Rb2Na2AuBr2Cl (P2/m, monoclinic) by vdW-DF3-opt2 -> ΔHf -1.4 eV atom⁻¹
ZrPd6Ga (Amm2, orthorhombic), biaxially strained by +1.5% in the (001) plane, cell otherwise fixed by HISS -> DOS within ~0.4 eV of EF 0.186 states/eV per atom
MgZnGa (P6_3/mmc, hexagonal) by HSE06 (remark: without LO-TO splitting) -> highest phonon wavenumber at q = 0 (without LO–TO splitting) 263 1/cm
TiIr (P4/mmm, tetragonal) by HSE12s+SOC -> computed band-gap energy 0.0 eV [measured: TiIr (phase not stated): band gap 0 eV (a metal, no gap)]
YInPb2O7 (Imma, orthorhombic) by HSE06 -> electron effective mass m* 0.22 mₑ
V5Ir (Cmmm, orthorhombic), pressure: 8 GPa by r2SCAN -> distance from Ir to its farthest first-shell neighbor 2.582 angstrom, relative volume variation -3.151 %
Ba2ZnS3 (Pnma), +1.6% biaxial strain in the (001) plane by r2SCAN -> electron effective mass m* 0.59 mₑ
Pb4H6Cl10Si4 (P-1), at 1.5 GPa by HSE06+D3 -> lattice parameter a 6.457 angstrom, b 9.398 angstrom, cell parameter along the c axis 9.657 angstrom, density ρ 3.909 g cm⁻³, ⟨dNN⟩ 1.923 angstrom, minimum first-shell distance around Pb 1.747 angstrom
Cr3FeAl4 (P4/mmm, tetragonal) by MACE-MPA-0 (machine-learned potential) (remark: not the ground state) -> c44 107.7 GPa, Poisson's ratio (Voigt–Reuss–Hill average) 0.267, longitudinal wave speed cL in a polycrystal 6.144 km/s, transverse acoustic velocity vT in polycrystalline form 3.467 km/s, θD from the mean sound velocity 482.2 K
Ta4Zr (I4/m, tetragonal) by r2SCAN -> atomic volume 19 Å^3/atom
VZnGa (P6_3/mmc, hexagonal) by SevenNet-0 (machine-learned potential) (remark: doubtful: it relaxed to a cell whose proportions differ from the given one's by over 8%) -> atomic volume 14 Å^3/atom
1T-PtS2 (P-3m1, trigonal) by vdW-DF-cx -> bulk modulus B 56 GPa
ordered Hf0.5Ti0.5TaO4 (P2/m, monoclinic), pressure: 7.5 GPa by PBEsol -> net magnetization 0.1 μB/atom
MnFe2Pt2Ni5 (P4/mmm, tetragonal), +1% [100] uniaxial strain by BEEF-vdW -> DOS within ~0.2 eV of EF 1.165 states/eV per atom, spin polarization ratio near the Fermi energy -37.61 %, highest spin magnetic moment among all atomic sites 3.370 μ_B
BaIn3 (Pm-3m, cubic) by PBEsol (remark: without LO-TO splitting) -> highest phonon wavenumber at q = 0 (without LO–TO splitting) 121 1/cm
LuPb (I4_1/amd, tetragonal) by r2SCAN -> atomic volume 27 Å^3/atom